crystal; space group; case; functional; remark; result
rhombohedral ordered In0.5Ga0.5F3; R-3; -; DFT (LDA); -; average electron effective mass 0.49 m_e
L12 Cu3Pd; Pm-3m; substitutional germanium impurity at the copper site, site fraction 1/24; MACE-MPA-0 (machine-learned potential); -; energy of substitution -0.5 eV
hexagonal Cd2Th; P6/mmm; (10-11) surface plane, 10.6-Å-thick slab; hybrid DFT (HSE06); -; theoretical band gap Eg 0.0 eV
Hf2InB2; Cmmm; (110) surface, 6.1 Å film; MS0; -; work function Φ 3.6 eV
rhombohedral La8As5S3; R-3m; -; DFT-PBEsol; -; V/N 27 Å³ per atom
monoclinic VZrHfS6; Cm; atomically thin sheet, 1 layer thick; r2SCAN+D3(BJ); -; magnetic moment 0.1 μB per atom
hexagonal Ca3Sr3As4P2; P-62m; -; hybrid DFT (HSE06); -; formation energy from the elements -1.2 eV/atom
La3InGe; Fmmm; -; HISS; -; density of states within about 0.2 eV of the Fermi energy 0.596 states/eV per atom
monoclinic HfBa2Se4; P2_1/m; neutral vacancy on the selenium sublattice (site 1 of 3), pure-element reservoirs, 28-atom supercell; hybrid DFT (HSE06); doubtful: it includes the strain energy of another functional's geometry; defect formation energy 4.7 eV
trigonal ordered AlP0.5As0.5; P3m1; neutral vacancy on the arsenic sublattice (site 4 of 4), pure-element reservoirs, 64-atom supercell; hybrid DFT (HSE06); doubtful: it includes the strain energy of another functional's geometry; defect formation energy 4.4 eV
Hf2NbTi2C5; R-3m; neutral Ti-on-Nb antisite, 40-atom cell; DFT (r2SCAN); -; "average nearest-neighbor outward relaxation at the defect site -0.018 Å; max. displacement of host atoms 0.019 Å"
hexagonal MoNbTa2Se8; P-6m2; -; hybrid DFT (HSE06); -; density of states within about 0.4 eV of the Fermi energy 0.436 states/eV per atom
Fe3Pt2Ni; C2/m; -; DFT (r2SCAN); -; "polycrystalline longitudinal sound velocity 4.840 km s⁻¹; transverse acoustic velocity vT in polycrystalline form 2.397 km s⁻¹; Debye temperature derived from elastic moduli 339.2 K"
hexagonal AlZr5Sb3; P6_3/mcm; substitutional tin impurity at the aluminum site, site fraction 1/4; r2SCAN+SOC; -; density of states within about 0.4 eV of the Fermi energy 0.435 states/eV per atom
tetragonal PtRh4Ti5; P4/mmm; (110) surface plane, 8.2-Å-thick slab; DFT (LDA); -; density of states within about 0.2 eV of the Fermi energy 1.114 states/eV per atom
orthorhombic NbZrSb; Pnma; (100) surface plane, 3.7-Å-thick slab; DFT-PBEsol; -; surface energy per unit area 2.0 J/m²